Simulation summary

Formula & Case & Method & Remark & Infrared intensity (per cell, field normal to the surface) [km/mol] \\
\hline
α-cristobalite SiO2(101) with 4.9 single silanols per nm² & band of the O-H stretch of weakly hydrogen-bonded OH bonded to Si (the higher in wavenumber of 2 such; 2 modes per cell) at the reacting site before the step O-SiMe3* + Al2Me6 → O-Al2Me5* + SiMe4 (earlier: SiMe3(NMe2) binds at O-H and loses NMe2 as HNMe2), 1.6 nm² cell & rev-vdW-DF2 & not checked against measurements & 0.9 \\